According to PET-OMat-S (machine-learned potential), La<sub>6</sub>Sb<sub>2</sub>Bi<sub>3</sub>As in C2, no. 5 has a shear modulus (VRH average) of 26.03 GPa, a Young's modulus (Voigt–Reuss–Hill average) of 66.40 GPa, a Γ-point frequency of the computational cell's topmost phonon branch of 135.8 1/cm, a formation energy referenced to the Immm phases of La<sub>3</sub>SbAs<sub>2</sub> and La<sub>3</sub>SbBi<sub>2</sub> of 9.082 meV/atom, a Hill-averaged Poisson ratio of 0.275 and a polycrystalline P-wave velocity of 3.458 km s⁻¹.

At the MACE-MPA-0 (machine-learned potential) level, TiCu<sub>2</sub>Ir in Pmm2, no. 25 shows a shear modulus (VRH average) of 54.94 GPa, a Young's modulus (Voigt–Reuss–Hill average) of 148.0 GPa, a Hill-averaged Poisson ratio of 0.347, a polycrystalline P-wave velocity of 4.590 km s⁻¹, a S-wave velocity of the polycrystalline material of 2.221 km s⁻¹ and a θ<sub>D</sub> from elastic constants of 310.7 K.